First-principles data

* elementary step HCOOH* → HCOO* + H* on CO-covered Ru(0001) with 5.9 preadsorbed CO per nm², supercell area of 1.02 nm²: harmonic transition-state theory on RPBE//rev-vdW-DF2 (remark: the reactant is unbound in this method, so this means little) log₁₀ of the forward rate constant kf (s⁻¹) at 200 °C 13.0, log₁₀ of the forward rate constant kf (s⁻¹) at 300 °C 13.1, log₁₀ of the forward rate constant kf (s⁻¹) at 400 °C 13.1
* elementary step CH₃CH(CH₃)OH* → CH₃CH(CH₃)O* + H* on PF₃-covered Rh(111) with 3.0 preadsorbed PF₃ per nm², supercell area of 1.01 nm²: harmonic transition-state theory on rev-vdW-DF2 (remark: this method missed its lab check on clean surfaces' barriers; may be too fast, as any rise to the separated fragments isn't counted) log₁₀ of the forward rate constant kf (s⁻¹) at 200 °C 5.6, log₁₀ of the forward rate constant kf (s⁻¹) at 300 °C 6.9, log₁₀ of the forward rate constant kf (s⁻¹) at 400 °C 7.8
* dissociation of adsorbed IrF₆ into adsorbed IrF₅ and F on Al-precovered Ir(211) (3.7 Al atoms per nm²), supercell area of 1.09 nm²: harmonic transition-state theory on r2SCAN+rVV10//rev-vdW-DF2 (remark: the same calculation in rev-vdW-DF2 missed its lab check on clean surfaces' barriers; the surface itself rearranges; it may split as it lands; may be too fast, as any rise to the separated fragments isn't counted) log₁₀ of the forward rate constant kf (s⁻¹) at 200 °C 12.0, log₁₀ of the forward rate constant kf (s⁻¹) at 300 °C 12.1, log₁₀ of the forward rate constant kf (s⁻¹) at 400 °C 12.1
* reaction MoCp(CO)2(NO)* → MoCp(CO)2* + NO* on Mo(321) precovered with 6.6 CO per nm², supercell area of 1.67 nm²: harmonic transition-state theory on RPBE//rev-vdW-DF2 (remark: the saddle has no imaginary mode on a rigid slab; the layer rearranges into a higher form than its reference, and a lower one may exist; may be too fast, as any rise to the separated fragments isn't counted) log₁₀ of the forward rate constant kf (s⁻¹) at 200 °C 7.0, log₁₀ of the forward rate constant kf (s⁻¹) at 300 °C 8.0, log₁₀ of the forward rate constant kf (s⁻¹) at 400 °C 8.8, common logarithm of the reaction probability per surface collision from the gas phase at 300 °C, layer blocking not included -0.6